Calculated properties

We ran r2SCAN on the P_Se defect in La5CSe4 (I4) (1 in 12) and found that its substitution energy E_sub is 0.68 eV.

We ran HSE06 on a (001)-oriented surface of B1 SrS (9.0 Å film) and found that its theoretical VBM–CBM gap is 3.60 eV. In the lab, bulk SrS (face-centred cubic, Fm-3m) shows a band gap of 4.3 eV.

We ran r2SCAN on a (010)-oriented surface of Sn3Ge2Si (Cm) (6.4 Å film, hydrogen-capped) and found that its electron affinity (EA) is 3.35 eV.

We ran Stillinger-Weber (force field) on Zn2CdSSe2 (I-4m2) (remark: without LO-TO splitting) and found that its highest phonon wavenumber at q = 0 (without LO–TO splitting) is 424 1/cm.